Computed values

PF_ads on molybdenum (110) by RPBE//rev-vdW-DF2 (remark: the same calculation in rev-vdW-DF2 missed its lab check; some starts fell apart, so it may be short-lived) => ΔE_form with HF, PH3 and H2 gases as the energy reference -2.14 eV
near-interfacial V_O in Si0.75Ge0.25(001)/SiO2/HfO2 (Si0.75Ge0.25 pseudomorphic to Si), 2.2 Å into the amorphous SiO2 from interface 1, the upper (001) face of Si0.75Ge0.25 against SiO2, at a site bonded to 2 Si, Fermi level at the VBM of Si0.75Ge0.25, against O2 molecules by r²SCAN (remark: one site in one model; not converged with the cell's size; not checked against measurements) => E^f (q = +2) 8.37 eV, E^f (q = +1) 6.94 eV
a-In-Zn-O (In:Zn = 1:3) containing an F_i defect, site of a twofold-coordinated fluoride anion at charge -1, F–Zn and F–In distances of 2.02 and 2.19 Å respectively, Fermi energy at the conduction band edge, with respect to ½F2 by DD-PBE0 (remark: a learned potential made the glass; not checked against measurements; one site in one model) => defect formation energy E^f[X^q] for q = -1 -3.14 eV
MoCl2 adsorbate on the mixed molybdenum/nitrogen termination of beta-Mo2N(001) by r2SCAN+rVV10//rev-vdW-DF2 (remark: the same calculation in rev-vdW-DF2 missed its lab check) => ΔEf (vs. Mo(s), HCl(g), H2(g)) -2.88 eV
Cp adsorbed on Si-terminated TiSi(210) (axes b < c < a) by RPBE//rev-vdW-DF2 (remark: the same calculation in rev-vdW-DF2 missed its lab check) => E_form using CH4 gas and H2 gas as references 6.10 eV
Ni(CO)3 adsorbate on the Ni/Si-terminated NiSi(111) facet by r2SCAN+rVV10//rev-vdW-DF2 (remark: the same calculation in rev-vdW-DF2 missed its lab check; some starts fell apart, so it may be short-lived) => ΔE_form (ref. Ni(s), CH4(g), H2O(g), H2(g)) 5.21 eV
O interstitial in amorphous InGaZnO4 (cooling rate 270 K/ps), at a site where it rests at charge 0 as a peroxide ion, with O bonded to Ga at 2.10 Å, In at 2.19 Å, Ga at 2.28 Å, and O bonded to In at 2.22 Å, In at 2.24 Å, Fermi level at the conduction band minimum, against ½O2 by HSE06 (remark: a learned potential made the glass; not checked against measurements, and a related check on crystals missed; one site in one model; includes a lasting rearrangement of the glass) => defect formation energy E^f[X^q] for q = -2 -1.31 eV
SiHCl adsorbed on Si-terminated ZrSi2(021) (axes c < a < b) by r2SCAN+rVV10//rev-vdW-DF2 (remark: the same calculation in rev-vdW-DF2 missed its lab check; some starts fell apart, so it may be short-lived) => ΔE_form with SiH4, HCl and H2 gases as the energy reference -1.77 eV
interstitial Cl in amorphous In-Ga-Zn oxide (In:Ga:Zn = 1:3:2), at a site where it rests at charge -1 as a chloride ion, with Cl bonded to Ga at 2.40 Å, Zn at 2.68 Å, Fermi level at the conduction band minimum, against ½Cl2 by DD-PBE0 (remark: a learned potential made the glass; not checked against measurements; one site in one model) => defect formation energy E^f[X^q] for q = -1 -1.48 eV
interstitial F in amorphous In-Ga-Zn oxide (In:Ga:Zn = 3:2:1), mean over sites, Fermi level at the conduction band minimum, against ½F2 by HSE06 (remark: a learned potential made the glass; not checked against measurements) => defect formation energy E^f[X^q] for q = -1 -2.95 eV
adsorbed cyclo[C(C(C)(CH3))CHCC(C)CHCH] on the Ru(10-11) surface by optB88-vdW//rev-vdW-DF2 (remark: the same calculation in rev-vdW-DF2 missed its lab check) => E_form using CH4 gas and H2 gas as references 8.84 eV
fluorine substituting for oxygen in amorphous indium gallium zinc oxide (In:Ga:Zn = 1:1:4), EF = EC, relative to ½F2 and ½O2, O site with Zn neighbors at 1.94, 1.99, 2.01 and 2.02 Å in the pristine host by HSE06 (remark: a learned potential made the glass; not checked against measurements; one site in one model; may include the glass's own relaxation) => defect formation energy E^f[X^q] for q = +1 -0.81 eV
CH3CHCHC_ads on tungsten (110) by r2SCAN+rVV10//rev-vdW-DF2 (remark: the same calculation in rev-vdW-DF2 missed its lab check) => E_form using CH4 gas and H2 gas as references 2.38 eV
one added water molecule (whole or as two hydroxyls) in amorphous Ga-Zn oxide (Ga:Zn = 2:1), at a site beside a void where it rests at charge 0 as two hydroxyls, with O bonded to Zn at 2.03 Å, Zn at 2.10 Å, Zn at 2.11 Å, and O bonded to Ga at 1.88 Å, Zn at 2.09 Å, Fermi level at the conduction band minimum, against water vapour by r²SCAN (remark: a learned potential made the glass; not checked against measurements, and a related check on crystals missed; without dispersion; one site in one model) => defect formation energy E^f[X^q] for q = 0 -0.92 eV
a-In-Ga-O (In:Ga = 1:5) containing an O_i defect, at a site where it rests at charge 0 as a peroxide ion, with O bonded to Ga at 1.96 Å, Ga at 1.98 Å, and O bonded to In at 2.06 Å, In at 2.26 Å, Fermi level at the conduction band minimum, against ½O2 by r²SCAN (remark: a learned potential made the glass; not checked against measurements, and a related check on crystals missed; a single hole may be bound too weakly; one site in one model) => defect formation energy E^f[X^q] for q = -1 -0.03 eV
RuO3(OH) adsorbed on Ru/Si-terminated CsCl-type RuSi(110) by rev-vdW-DF2 (remark: this method missed its lab check) => ΔEf (vs. Ru(s), H2O(g), H2(g)) 0.99 eV
Mo(CH3NCH2)(ads) on hex. MoSi2(10-11) (Si-term.) by optB88-vdW//rev-vdW-DF2 (remark: the same calculation in rev-vdW-DF2 missed its lab check) => ΔE_form (ref. Mo(s), CH4(g), NH3(g), H2(g)) 1.99 eV
CH2CH2CHCHCH ring adsorbed on Hf/N-terminated HfN(100) by r2SCAN+rVV10//rev-vdW-DF2 (remark: the same calculation in rev-vdW-DF2 missed its lab check; the program warned about an electronic state) => E_form using CH4 gas and H2 gas as references 4.22 eV
nitrogen substituting for oxygen in amorphous indium gallium zinc oxide (In:Ga:Zn = 1:2:1), O site, bond lengths before defect formation: 1.85 Å to Ga, 1.94 Å to Zn, 2.27 Å to In, εF at CBM, vs. ½N2 and ½O2 by r²SCAN (remark: a learned potential made the glass; not checked against measurements, and a related check on crystals missed; a single hole may be bound too weakly; one site in one model) => defect formation energy E^f[X^q] for q = 0 4.30 eV
SiF2N(CH3)2 adsorbate on Ni-terminated δ-Ni2Si(100) (lattice axes b < a < c) by RPBE//rev-vdW-DF2 (remark: the same calculation in rev-vdW-DF2 missed its lab check) => formation energy relative to CH4(g), NH3(g), SiH4(g), HF(g) and H2(g) -1.20 eV
Co(acac) adsorbed on Al/Co-terminated CoAl(110), acac: acetylacetonate by RPBE//rev-vdW-DF2 (remark: the same calculation in rev-vdW-DF2 missed its lab check; the program warned about an electronic state) => ΔE_form (ref. Co(s), CH4(g), H2O(g), H2(g)) 6.57 eV
CH3NH on the Al-terminated (100) surface of RuAl by r2SCAN+rVV10//rev-vdW-DF2 (remark: the same calculation in rev-vdW-DF2 missed its lab check) => ΔE_form with CH4, NH3 and H2 gases as the energy reference 0.02 eV
CH2C(C)CH2 adsorbed on Al-terminated Al3Ta(110) by RPBE//rev-vdW-DF2 (remark: the same calculation in rev-vdW-DF2 missed its lab check) => E_form using CH4 gas and H2 gas as references 5.75 eV
SiHI on the Si-terminated (111) surface of NiSi2 by RPBE//rev-vdW-DF2 (remark: the same calculation in rev-vdW-DF2 missed its lab check; some starts fell apart, so it may be short-lived) => ΔE_form with SiH4, HI and H2 gases as the energy reference -0.59 eV